DFT results

Calculations on a Zn atom (bonded to 4 O; to 5 O without the defect; 2.41 Å from the defect) at an O vacancy (charge 0; the missing O was bonded to 2 In and 2 Zn; nearest metals In at 1.6 Å, In at 1.9 Å, Zn at 2.4 Å, Zn at 3.1 Å and Ga at 3.6 Å) in underdense amorphous InGaZnO4 of density 5.53 g/cm³ with DFT (r2SCAN) (remark: not checked against measurements; a learned potential made the glass; with the core hole its sign may differ) yield an initial-state Zn 1s core-level binding energy shift relative to the Zn average in the defect-free film of 0.18 eV and a defect-induced initial-state shift in the Zn 1s binding energy of the same atom of 0.45 eV.